* Ge₇Mn₂Y₃ [P2/m], neutral Ge vacancy (V(Ge)) (site 2 of 4), 24 atoms per supercell: PBEsol+DMFT maximum dynamically screened moment of a d shell in the paramagnetic state 2.571 μB, largest unscreened (instantaneous) d-shell local moment 2.955 μB
* CoMoP [Pnma], neutral Mo vacancy (V(Mo)), 24 atoms per supercell: PBEsol+DMFT maximum dynamically screened moment of a d shell in the paramagnetic state 0.231 μB, largest unscreened (instantaneous) d-shell local moment 1.768 μB
* cubic perovskite BaNbO3 [Pm-3m], La substituting for Nb, 1 in 7: PBEsol+DMFT maximum dynamically screened moment of a d shell in the paramagnetic state 0.169 μB, largest unscreened (instantaneous) d-shell local moment 1.462 μB
* Co₆Mn₅Si [Immm]: PBEsol+DMFT maximum dynamically screened moment of a d shell in the paramagnetic state 3.234 μB, largest unscreened (instantaneous) d-shell local moment 3.462 μB
* S₇SeVW₃ [P3m1], Br incorporated on the Se sublattice (Br(Se)), 1/4 substitution: PBEsol+DMFT maximum dynamically screened moment of a d shell in the paramagnetic state 0.488 μB, largest unscreened (instantaneous) d-shell local moment 1.835 μB
* Heusler AlCo₂Nb, Cu incorporated on the Co sublattice (Cu(Co)), 25% Cu substitution: PBEsol+DMFT maximum dynamically screened moment of a d shell in the paramagnetic state 0.853 μB, largest unscreened (instantaneous) d-shell local moment 1.722 μB
* Fe₆Ga₆Hf [Immm], neutral Hf on the Ga site (Hf(Ga)) (site 1 of 3), 26 atoms per supercell: PBEsol+DMFT maximum dynamically screened moment of a d shell in the paramagnetic state 1.654 μB, largest unscreened (instantaneous) d-shell local moment 2.254 μB
* 1T-S₂Ti, vanadium incorporated on the Ti sublattice, 1/9 substitution: PBEsol+DMFT maximum dynamically screened moment of a d shell in the paramagnetic state 1.430 μB, largest unscreened (instantaneous) d-shell local moment 2.150 μB
* FeGeNi₂O₆ [R3], neutral Ge self-interstitial (Geᵢ), 40 atoms per supercell: PBEsol+DMFT maximum dynamically screened moment of a d shell in the paramagnetic state 4.751 μB, largest unscreened (instantaneous) d-shell local moment 4.774 μB
* BFe [Cmcm], Ag incorporated on the Fe sublattice (Ag(Fe)), 1/12 substitution: PBEsol+DMFT maximum dynamically screened moment of a d shell in the paramagnetic state 0.759 μB, largest unscreened (instantaneous) d-shell local moment 1.843 μB
* rock-salt MnN [Fm-3m]: PBEsol+DMFT (remark: not the ground state) maximum dynamically screened moment of a d shell in the paramagnetic state 3.732 μB, largest unscreened (instantaneous) d-shell local moment 3.905 μB
* Ba2Cu3BiO6 [P4/mmm], neutral Bi vacancy, 48-atom cell: PBEsol+DMFT maximum dynamically screened moment of a d shell in the paramagnetic state 0.437 μB, largest unscreened (instantaneous) d-shell local moment 0.866 μB
* Co2NiCu5 [Pmm2]: PBEsol+DMFT maximum dynamically screened moment of a d shell in the paramagnetic state 0.943 μB, largest unscreened (instantaneous) d-shell local moment 1.636 μB
* Hf₂NbS₈Zr [P3m1], P incorporated on the S sublattice (P(S)) (site 1 of 8), 1/24 substitution: PBEsol+DMFT maximum dynamically screened moment of a d shell in the paramagnetic state 0.286 μB, largest unscreened (instantaneous) d-shell local moment 1.690 μB
* SrNi2Si [Pmmn], (100) surface, 6.0 Å film: PBEsol+DMFT maximum dynamically screened moment of a d shell in the paramagnetic state 0.053 μB, largest unscreened (instantaneous) d-shell local moment 0.941 μB, quasiparticle mass enhancement 1.186
* BiF₆Ni [R3̄]: PBEsol+DMFT maximum dynamically screened moment of a d shell in the paramagnetic state 1.608 μB, largest unscreened (instantaneous) d-shell local moment 1.787 μB
* Co₃Cu₃Ni₂ [P2/m]: PBEsol+DMFT maximum dynamically screened moment of a d shell in the paramagnetic state 1.230 μB, largest unscreened (instantaneous) d-shell local moment 1.706 μB, quasiparticle mass enhancement 3.069
* Co3Cu2 [R-3m]: PBEsol+DMFT maximum dynamically screened moment of a d shell in the paramagnetic state 0.944 μB, largest unscreened (instantaneous) d-shell local moment 1.633 μB, quasiparticle mass enhancement 2.507
* Ir4Co5, (110) film, about 11 Å thick ({100} on the underlying cubic axes), with Ni for the outermost Co: PBEsol+DMFT maximum dynamically screened moment of a d shell in the paramagnetic state 0.639 μB, largest unscreened (instantaneous) d-shell local moment 1.560 μB, quasiparticle mass enhancement 1.597
* Mn₄NbW [F4̄3m], neutral W on the Mn site (W(Mn)), 24 atoms per supercell: PBEsol+DMFT maximum dynamically screened moment of a d shell in the paramagnetic state 0.728 μB, largest unscreened (instantaneous) d-shell local moment 2.161 μB
* Mo₂S₆Sr [C2/m]: PBEsol+DMFT maximum dynamically screened moment of a d shell in the paramagnetic state 0.021 μB, largest unscreened (instantaneous) d-shell local moment 1.722 μB
* LaO₆RuSb [P312]: PBEsol+DMFT maximum dynamically screened moment of a d shell in the paramagnetic state 1.739 μB, largest unscreened (instantaneous) d-shell local moment 2.079 μB
* Co [Fm-3m], W substituting for Co, 1 in 27: PBEsol+DMFT maximum dynamically screened moment of a d shell in the paramagnetic state 0.780 μB, largest unscreened (instantaneous) d-shell local moment 1.638 μB
* Mn₂O₈Sn₃ [C2/m]: PBEsol+DMFT maximum dynamically screened moment of a d shell in the paramagnetic state 4.867 μB, largest unscreened (instantaneous) d-shell local moment 4.880 μB